Computed values

crystal; system; method; length of the new H-Ge bond in the product [Å]; length of the new P-Ge bond in the product [Å]
otherwise clean Ge(001) surface in its 2×1 reconstruction under −3.0% in-plane strain; "reaction PH2* → PH* + H* (decomposition of an adsorbed fragment; the group's H moves to a surface Ge atom that is two bonds from its site, and its P atom bonds to a surface Ge atom that is two bonds from its site) at the two atoms of one dimer (Ge-PH2 and Ge-H), 2.41 nm² cell"; r2SCAN+rVV10; 1.54; 2.44